Simulation summary

With DFT-r2SCAN, we obtain for Zr6PdC4 in Cmcm a Zr 4d partial density of states at the Fermi level per eV per Zr atom of 0.42, a Pd 4d partial density of states at the Fermi level per eV per Pd atom of 0.17 and a C 2p partial density of states at the Fermi level per eV per C atom of 0.093.